When orthorhombic CaLaNiN in No. 63 is calculated with r2SCAN meta-GGA, the density is 5.29 g/cm³, the energy above competing phases is 64 meV/atom, the cohesive energy is 4.62 eV/atom and the states at Fermi level is 0.38 per eV per atom.
When Zr3C in P63/mmc is calculated with DFT (PBEsol), the resistivity at 300 K of a square wire 8 nm wide is 53.5 μΩ cm.
When monoclinic Hg₂UO₄ in No. 10 is calculated with r2SCAN+D4, the density is 9.26 g/cm³ and the energy above competing phases is -12 meV/atom.
We ran the Bethe-Salpeter equation (on r2SCAN's bands, from HSE06's gap) on GeS2 in Pmc21 (gap: HSE06) and found that its photon energy of the first bright exciton (counted from HSE06's gap) is 2.39 eV.
We ran derived from a calculation of effective masses (r2SCAN on HSE06+D3's structure, without spin-orbit coupling) on Cd5S4Br2 in P-4m2 and found that its mean electron mass within the layers in r2SCAN is 0.21 mₑ.
When AgAsSe in R-3m is calculated with r2SCAN+rVV10, the net moment is 0.00 μB/atom.
When Ta2BSe2 in P63/mmc is calculated with r2SCAN+D4, the energy of formation is -0.63 eV/atom.
When LiWO3(OH)·H2O in P21 is calculated with r2SCAN+rVV10, the density is 4.81 g/cm³, the energy above competing phases is 39 meV/atom and the cohesive energy is 4.89 eV/atom.